{"compound": "LaMgCo₂", "space_group": "Amm2, orthorhombic", "method": "DFT (r2SCAN)", "calculated electronic band gap [eV]": 0.00}
{"compound": "CoHfBr6", "space_group": "P-31c", "method": "hybrid DFT (HSE06)", "calculated electronic band gap [eV]": 3.60}
{"compound": "Pb₃Y₂Sn₃S₁₂", "space_group": "Pmc2₁, orthorhombic", "method": "hybrid DFT (HSE06)", "calculated electronic band gap [eV]": 1.39}
{"compound": "TaFe2Ir", "space_group": "P4/mmm", "method": "DFT (r2SCAN)", "calculated electronic band gap [eV]": 0.00}
{"compound": "ThAu2Si2", "space_group": "I4/mmm", "method": "DFT (r2SCAN)", "calculated electronic band gap [eV]": 0.00}
{"compound": "C₁₀H₁₀Br₂O₆", "space_group": "Cc, monoclinic", "method": "hybrid DFT (HSE06)", "calculated electronic band gap [eV]": 3.71}
{"compound": "MgZr4Pd", "space_group": "P4/mmm", "method": "DFT (r2SCAN)", "calculated electronic band gap [eV]": 0.00}
{"compound": "AlVF₅", "space_group": "Immm, orthorhombic", "method": "hybrid DFT (HSE06)", "calculated electronic band gap [eV]": 4.38}